First-principles data

At the DFT (PBEsol) level, an intermetallic MnFePtNi(110) slab [P4mm] (film thickness 9.5 Å) shows an electronic density of states near the Fermi level (within about 0.2 eV) of 0.837 states/eV per atom, a spin polarisation of the electronic states near the Fermi level of -40.37 % and a max. atomic spin moment m_s of 3.897 Bohr magnetons.
At the DFT (PBEsol) level, an intermetallic IrCu(11-20) slab [P-6m2] (film thickness 8.0 Å) shows an electronic density of states near the Fermi level (within about 0.2 eV) of 1.078 states/eV per atom.
At the DFT (PBE) level, Si2CGe [Pmn21] shows an electronic density of states near the Fermi level (within about 0.2 eV) of 0.133 states/eV per atom.
At the DFT (PBE) level, an intermetallic Mn2AuAl(110) slab [Pmmm] (film thickness 4.5 Å) shows an electronic density of states near the Fermi level (within about 0.2 eV) of 0.917 states/eV per atom, a spin polarisation of the electronic states near the Fermi level of -51.41 % and a max. atomic spin moment m_s of 3.445 Bohr magnetons.
According to r2SCAN meta-GGA, the (010) facet of CoTe2 (cobalt telluride) [Pnnm] (film thickness 12.4 Å) has an electronic density of states near the Fermi level (within about 0.2 eV) of 0.378 states/eV per atom.
At the DFT (PBE) level, the (10-10) facet of VSe (vanadium selenide) [P63/mmc] (film thickness 6.3 Å) shows an electronic density of states near the Fermi level (within about 0.2 eV) of 0.966 states/eV per atom.
According to WC, an ordered RuP0.5As0.5(010) slab [Pmn21] (film thickness 5.6 Å) has an electronic density of states near the Fermi level (within about 0.2 eV) of 1.107 states/eV per atom.
At the DFT (PBE) level, an intermetallic PtAuIn4(11-20) slab [R-3m] (film thickness 7.0 Å) (remark: doubtful) shows an electronic density of states near the Fermi level (within about 0.2 eV) of 0.442 states/eV per atom.